DFT results

| compound | system | functional | nearest-neighbour P–Ni spacing (minimum) [Å] | nearest-neighbour P–Al spacing (minimum) [Å] | net atomic charge of the P solute from Bader analysis [e] | increase in normal expansion over the pure, solute-free grain boundary [Å] |
|---|---|---|---|---|---|---|
| P substituting for Ni at the Σ3 (112)[1-10] symmetric tilt grain boundary in CsCl-type NiAl | 1.24 solute atoms per nm² | DFT-r2SCAN | 2.14 | 2.37 | -1.74 | 0.05 |